First-principles data

Calculations on C1 S2 Y4 (space group Cmmm, No. 65) with LDA yield a computed Eg of 0.00 eV.

With HSE12s, we obtain for the (110) surface plane of lanthanum cobalt palladium antimonide (LaCoPdSb2) (space group P4/nmm, No. 129) (thickness t = 9.0 Å) a computed Eg of 0.00 eV.

With LAK, we obtain for the As2 Ge2 K1 Na1 (11-20) surface (space group P3m1, No. 156) (thickness t = 5.7 Å) a computed Eg of 1.02 eV.

With HSEsol, we obtain for Ca2CdSbBr3 (space group P4/mmm) a computed Eg of 0.00 eV.